r2SCAN gives TiTa2C3 (space group Immm) a cell volume per atom of 10.8 Å³/atom.
r2SCAN predicts that the (001) surface of Pt7InSi2 (space group I4/mmm) (remark: on the Pt side of (001), with the saddle 0.87 eV below the gas) has a dissociative adsorption barrier of gas-phase H₂S (r2SCAN) of 0.00 eV.